SiSeS (Pbcm), Pbcm order with 67% unlike pairs
functional: MACE-MPA-0 (machine-learned potential)
remark: doubtful: it includes the strain energy of another functional's geometry
energy relative to the Pbcm ordering with 33% unlike pairs: -3.370 meV per atom